First-principles data

WN (Pm-3m), Cl trapped at a vacancy of N
functional: PBEsol on rescaled r²SCAN geometries
remark: not checked against measurements; the lowest interstitial has a host atom off its site, which may take a high barrier to reach; in the undisturbed crystal it would dissolve less, bind to vacancies much more strongly and perhaps move faster
common logarithm of the vacancy content per matrix atom that puts half of the Cl in Cl–vacancy complexes at 100 °C: -43.4
common logarithm of the vacancy content per matrix atom that puts half of the Cl in Cl–vacancy complexes at 400 °C: -23.8
common logarithm of the vacancy content per matrix atom that puts half of the Cl in Cl–vacancy complexes at 800 °C: -14.7